Calculated properties

low-quartz SiO₂ (0001) surface capped with F at 9.7 atoms per nm², etch step (*O)SiF3 + ClF3(g) → *OClF2 + SiF4(g) (ClF3 breaking the last Si-O back bond; once the site has reacted with 1 HF), 1.44 nm² cell by rev-vdW-DF2//r2SCAN+rVV10 (remark: r2SCAN+rVV10 missed its lab check on barriers; a higher saddle may lie on the way; a lower path may exist; the saddle covers only a later part of the step) => reaction barrier measured from the adsorbed initial state 1.65 eV, relative TS energy (separated reactants = 0) 1.44 eV, overall energy barrier (largest increase from any state to a subsequent one, including desorption) 1.65 eV
clean (111) surface of aluminum, O atom (in C6H5CoO; bonded to C) of the adsorbed product of the step CoCp(CO)2 → Co(C5H5)(CO)* + CO*, coverage 0.91 per nm² by RPBE ΔSCF on r2SCAN+rVV10 geometries (remark: its lab check passed, but had no case like this; the product may have lower forms) => O 1s core-level binding energy (CLBE, Fermi-level reference, aligned to one measured peak) 532.35 eV
amorphous indium zinc oxide with an atomic In:Zn ratio of 1:2, Zn atom (bonded to 4 O; to 5 O without the defect; 2.44 Å from the defect) at an O vacancy (charge 0; the missing O was bonded to 2 In and 2 Zn; nearest metals In at 1.7 Å, Zn at 2.1 Å, Zn at 2.4 Å, In at 2.6 Å and Zn at 3.2 Å) by LAK on r2SCAN geometries (remark: such values missed their lab check; a learned potential made the glass; it may ionize in a larger cell) => ⁶⁷Zn quadrupolar coupling constant C_Q 24.2 MHz
SiCl₄ adsorbed on Ru/Si-terminated CsCl-type RuSi(110) precovered with 6.2 Cl per nm², 0.97 nm² cell by optB88-vdW//rev-vdW-DF2 (remark: the same calculation in rev-vdW-DF2 missed its lab check on clean surfaces) => adsorption energy (negative values indicate binding) -0.45 eV, adsorption energy relative to that on the clean surface (positive = destabilized) 0.05 eV
amorphous indium zinc oxide with an atomic In:Zn ratio of 1:3, O atom (bonded to 2 In and 2 Zn; 3.63 Å from the defect) at an O vacancy holding one H (charge +1; as H on metal; the missing O was bonded to 3 In and 1 Zn; nearest metals In at 2.0 Å, In at 2.3 Å, Zn at 2.6 Å, In at 2.7 Å and In at 3.6 Å) by LAK on r2SCAN geometries (remark: such values missed their lab check; a learned potential made the glass; the sign means little, as η is near 1) => C_Q(¹⁷O) 2.44 MHz
NiCp2 adsorbed on Ir(111), with a quarter layer of O in fcc hollows (2×2), coverage 0.98 per nm², intact by vdW-DF2 (remark: partly dissociated, with a bond stretched by over 18%) => shortest adsorbate–surface Ni–Ir distance 2.56 Å
dissociation of adsorbed HF into adsorbed F and H on the Si-terminated (112) surface of tetragonal MoSi₂ precovered with 9.7 F per nm², 1.24 nm² cell by optB88-vdW//rev-vdW-DF2 (remark: the same calculation in rev-vdW-DF2 missed its lab check on clean surfaces' barriers; the surface itself rearranges; may include a further rebuilding of the surface) => forward barrier Ea,fwd, referenced to the adsorbed reactant 0.69 eV, reverse barrier height, Eb,rev, from products at infinite separation on the surface 1.55 eV, saddle-point energy with respect to the gaseous reactant 0.34 eV, ETS(covered) − ETS(clean), both relative to the gas phase 0.24 eV
slab model of the tetragonal ZrO₂ (110) surface (P42/nmc, free-standing, 6 cation layers), indexed on a 3.6 × 3.6 × 5.2 Å cell, with 2 HCl taken up on each face per 26 Å² cell by r2SCAN+rVV10 (remark: not checked against measurements; the bare film is only metastable; it may have no barrier to the lower form; sensitive to the arrangement of H; only metastable) => ionization potential change ΔI compared with the bare slab (bulk valence band top to vacuum level, both faces averaged) 0.88 eV
I loss from SiBr₂I₂* to give SiBr₂I* and I* on the Si-terminated (210) facet of TiSi (axis convention b < c < a) by harmonic transition-state theory on rev-vdW-DF2 (remark: this method missed its lab check on barriers; it probably has a faster way to split; no saddle, as the path falls straight to the products; further bonds break past the saddle) => log10 of the backward rate constant in site⁻¹ s⁻¹ at 300 °C and unit coverages 4.3, log10 of the reaction probability per incident gas molecule at 300 °C 0.0
rearranged form of amorphous HfO2 with F, then modified (O replaced by 2 F: 3.3 per nm²), recoil ejection of HfF from the surface, kick along the outward normal to the group HfF as a whole, which has 6 Hf-F bonds to the surface and whose Hf lies 1.82 Å below the highest atom, 1.19 nm² cell at 0 K, one trajectory after a recoil of 15.9 eV, the departing fragment being the kicked atoms with any ligands that hung on them, less any that have broken away by r2SCAN molecular dynamics (remark: may be off, as the trajectory didn't conserve energy well; a learned potential made the glass) => perpendicular kinetic energy of the ejecting fragment, t = 141.75 fs 3.73 eV, perpendicular kinetic energy of the ejecting fragment, t = 170.66 fs 3.80 eV, perpendicular kinetic energy of the ejecting fragment, t = 194.66 fs 4.38 eV, perpendicular kinetic energy of the ejecting fragment, t = 220.96 fs 3.18 eV, perpendicular kinetic energy of the ejecting fragment, t = 250.65 fs 2.36 eV
Ti2N in P42/mnm, Nb migration by the interstitial mechanism by PBEsol on r2SCAN geometries (remark: not checked against measurements) => migration energy along [11̄0] 1.14 eV, activation energy for migration in three dimensions 1.30 eV, highest saddle-point energy along the Nb diffusion path relative to bulk Nb 6.49 eV, true interstitial energy above the ground-state configuration on a host lattice site 0.57 eV, diffusion barrier between interstitial sites, excluding paths that rest on a host atom's site 0.73 eV
amorphous gallium zinc oxide with an atomic Ga:Zn ratio of 2:1, O atom (neighbours Ga at 1.82 Å (which has 4 O), Ga at 1.85 Å (4 O), Zn at 2.07 Å (5 O); 2.41 Å from the defect) at an O vacancy with one H 2.2 Å away (charge -1; as H on metal; the missing O was bonded to 2 Ga and 1 Zn; the metals nearest to the vacant site are Ga at 1.2 Å, Zn at 1.9 Å, Ga at 2.4 Å, Ga at 2.7 Å and Zn at 3.1 Å) by r2SCAN ΔSCF (remark: not checked against measurements; a learned potential made the glass; metals trap two of the electrons; without the cell's charged background, about 0.2 eV higher per unit of positive charge) => O 1s XPS binding energy shift vs. the mean over O atoms in the defect-free film -0.42 eV
gas-phase dissociative electron attachment e⁻ + BCl2(iPr-amd) → BCl2⁻ + iPr-amd, iPr-amd: N,N'-diisopropylacetamidinato by PBE0-D3(BJ)//ωB97X-D3(BJ) (remark: not checked against measurements) => reaction threshold energy from thermochemistry at 0 K 4.15 eV
Cl-covered GaN(0001) having three Cl atoms for each four uppermost Ga, reaction Ga(CH3)* + Cl* + CH4(g) → Ga(CH3)2* + HCl(g) at a top Ga atom (originally bonded to 3 N and 2 Cl), 1.05 nm² cell by ωB97M-V//r2SCAN+rVV10 (remark: not checked against measurements; a state may be metastable; the polar slab has an unscreened field) => energy change on ligand uptake 4.32 eV
alpha-aluminium oxide, defect pair of the Al vacancy and Al-site Zn, charge -1, spin 3/2, about C1 symmetry, nucleus: O with 2 Al at 1.85 to 1.91 Å and 1 Zn at 2.14 Å, 3.12 Å from the atom with the most spin by r2SCAN on HSE06 geometries (remark: the ground state is unsure; in a test radical the isotropic part was over 25% off the all-electron value) => ¹⁷O isotropic hyperfine coupling constant -29.3 MHz, ¹⁷O anisotropic hfi parameter (A∥ − a)/2 -33.3 MHz
layered hexagonal (held flat) ZnO with Al on 8.33% of the cation sites and compensating vacancies on 4.17% of the cation sites, stress-free, one quasi-random Zn42Al4O48 cell by r2SCAN+rVV10 => mean Zn charge state from Bader partitioning, positive for electron loss 1.31 e, mean Al charge state from Bader partitioning, positive for electron loss 2.58 e, mean O charge state from Bader partitioning, positive for electron loss -1.36 e
one adsorbed Mg atom on the bare (100) surface of TiN by r2SCAN+rVV10 (remark: the program warned about an electronic state) => nearest-neighbour distance to N at the saddle point for the most facile hop 2.96 Å, transition-state height above the clean surface's topmost atom, for the lowest-barrier hop 2.55 Å, Bader charge at the transition state of the lowest-barrier hop 0.22 e, magnitude of the Hirshfeld atomic spin population N↑ − N↓ of the adatom at the easiest hop's saddle point 0.00 μ_B
Ti_1 on Pd(100) by transition-state theory on PBEsol (remark: the same calculation in r2SCAN+rVV10 missed its lab check on barriers; the adatom is metastable, as it's lower once it enters or rearranges the surface; the prefactor is assumed, and may be tenfold off) => site-exchange rate per path with a top-layer atom, 25 °C 40000 s⁻¹, site-exchange rate per path with a top-layer atom, 100 °C 1.6e+06 s⁻¹, site-exchange rate per path with a top-layer atom, 250 °C 1.1e+08 s⁻¹, site-exchange rate per path with a top-layer atom, 400 °C 1.1e+09 s⁻¹
Ge diffusion along the Σ3(111)[11̄0] symmetric tilt GB in fcc Cu by RPBE (remark: the same calculation in r2SCAN missed its lab check) => migration energy of the Ge–vacancy pair on Cu sites along [11̄0] 0.68 eV, migration energy of the Ge–vacancy pair on Cu sites along [112̄] 0.68 eV
the reaction Ru(acac)3* → Ru(CH3C(O)CC(CH3)O)(acac)2* + H* on Al-terminated RuAl(100) precovered with 2.5 CH3 per nm², 1.61 nm² cell, acac: acetylacetonate by rev-vdW-DF2 (remark: this method missed its lab check on clean surfaces' barriers; any barrier to entering the layer is left out) => saddle-point energy with respect to the gaseous reactant -1.53 eV
H/Ge(001)-(2×1), reaction SnCl2(g) + H* → SnHCl2* (insertion in a surface bond) at a surface Sn atom next to Ge, 2.56 nm² cell by r2SCAN+rVV10 => difference in zero-point energy between the transition state and the adsorbed state -0.03 eV, zero-point correction to ETS, with the separated reactants as the zero of energy -0.01 eV, ZPE correction to the adsorption energy of the unreacted adsorbed state 0.02 eV, ZPE correction to the reaction energy, separated reactants → product 0.03 eV
Sb in place of one Si atom in the top plane of the Si/Ti-terminated C54-TiSi2(131) surface, axes a < b < c by rev-vdW-DF2 (remark: this method missed its lab check on pure metals) => substitutional incorporation energy (Sb source: gaseous SbH₃ minus 3/2 H₂, Si sink: crystalline Si) -1.91 eV, segregation energy ΔE_seg referenced to a like site 4.6 Å beneath the surface (negative values favour this site) -1.51 eV
Zr at the Σ3 symmetric tilt boundary with (111) boundary plane and [11̄0] tilt axis in fcc Rh, one solute atom per 0.75 nm² by r2SCAN meta-GGA (remark: this method missed its lab check) => impurity segregation energy from substitutional solution in bulk rhodium, energetically most favourable site (negative if bound) -0.10 eV
In₂O₃ (amorphous), In atom (bonded to 6 O; 3.45 Å from the defect) at interstitial H (charge -1; as H on metal; nearest metals In at 1.7 Å, In at 3.1 Å, In at 3.1 Å, In at 3.2 Å and In at 3.5 Å) by r2SCAN meta-GGA (remark: not checked against measurements; a learned potential made the glass; usually not the lowest form at this charge; includes a lasting rearrangement of the glass; without the cell's charged background, about 0.2 eV higher per unit of positive charge; with the core hole its sign may differ) => initial-state ΔBE(In 1s) vs. the In mean in the defect-free film -0.04 eV, initial-state ΔBE(In 1s) vs. the same atom without the defect 0.16 eV
palladium silicide (Pd₂Si) in P6̄2m, no. 189, Pt solute, rich limits set by the pure elements or spontaneous vacancies, ignoring other compounds by optB86b-vdW on r2SCAN geometries (remark: the same calculation in r2SCAN missed its lab check) => equilibrium activation energy for diffusion by the Pd vacancy mechanism, relative to its most stable site (Pd-rich limit) 2.63 eV, equilibrium activation energy Q for diffusion via Pd vacancies in the Si-rich limit, measured from its lowest-energy site 1.62 eV
SiF4 adsorbed on bare GaAs(110), coverage 0.74 per nm², intact by HSE06-D3//r2SCAN+rVV10 (remark: the same calculation in r2SCAN+rVV10 missed its lab check) => E_ads (negative for stable adsorption) -0.41 eV
aqueous-phase hydrolysis of the Si-O linkage by water in the SiF₃-OSiH₃ cluster representing SiO₂, 2 further explicit waters, in pure water, associative path by DLPNO-CCSD(T)/CBS//B3LYP-D4 plus ωB97M-V/SMD solvation (remark: this method missed its lab check) => Gibbs free energy of activation ΔG‡ at 25 °C for the greatest climb from the reactants or any previously reached minimum 42.5 kJ mol⁻¹, log10 of the per-bond transition state theory rate in s⁻¹ at 25 °C in pure H2O 5.3
an Al vacancy near the interface of SiO2 on the polar faces of Al0.25Ga0.75N, 3.1 Å into the Al0.25Ga0.75N from interface 1, the metal face, (0001), of Al0.25Ga0.75N against SiO2, at a site bonded to 4 N by HSE06 hybrid DFT (remark: one site in one model; a broken-symmetry spin state) => net spin magnetic moment in charge state +1 0.00 μ_B, shortest N-N distance across the vacancy in charge state +1 3.55 Å, largest atomic Hirshfeld spin population, on N, charge state +1 0.82 μ_B
indium(III) arsenide (InAs) in F4̄3m, no. 216, in shear on (001) along [100], other stresses relaxed by HSE06 on r2SCAN geometries (remark: the same calculation in r2SCAN missed its lab check) => theoretical strength in shear τth (estimated at the strain of the r²SCAN stress peak) 8.95 GPa
the aqueous cleavage of the Ga-As bond of Ga(OH)2(H2O)-AsH2 (a cluster model of GaAs) by HF, 2 further explicit waters, etchant at 1 mol/L, a path on which the metal first binds the new group by r2SCAN-D4/SMD//B3LYP-D4 (remark: this method missed its lab check; the metal has fewer neighbors than in many solids, so may react far more easily than its film; the metal may hold too few waters; ωB97M-V's barriers on metals are below measured ones) => Gibbs free energy of activation ΔG‡ at 25 °C for the greatest climb from the reactants or any previously reached minimum 65.5 kJ mol⁻¹, log10 of the pseudo-first-order Eyring rate constant per bond in s⁻¹ at 25 °C and 1 mol/L etchant 1.3
MoOCl₃ adsorbed on the Si-terminated Mo₃Si(110) surface precovered with 17.7 Si atoms/nm², 1.35 nm² cell by r2SCAN+rVV10//rev-vdW-DF2 (remark: the same calculation in rev-vdW-DF2 missed its lab check on clean surfaces; the surface itself rearranges; an adsorbed state may be short-lived; the search may have missed a lower arrangement of the layer) => adsorption energy (negative values indicate binding) -2.79 eV, adsorption energy relative to that on the clean surface (positive = destabilized) 0.46 eV
amorphous indium gallium zinc oxide with an atomic ratio of In:Ga:Zn = 2:1:2, O atom (neighbours Zn at 2.05 Å (which has 4 O), In at 2.10 Å (4 O), In at 2.15 Å (6 O), In at 2.17 Å (4 O); 2.68 Å from the defect) at an O vacancy with one H 2.2 Å away (charge -1; as H on metal; the missing O was bonded to 3 In and 1 Ga; the metals nearest to the vacant site are Ga at 1.6 Å, In at 2.2 Å, In at 2.5 Å, In at 2.5 Å and Ga at 3.4 Å) by LAK on r2SCAN geometries (remark: such values missed their lab check; a learned potential made the glass; it may ionize in a larger cell; metals trap two of the electrons, and in HSE06 such forms are almost never as stable as charge +1) => C_Q(¹⁷O) -1.58 MHz, electric field gradient asymmetry parameter 0.18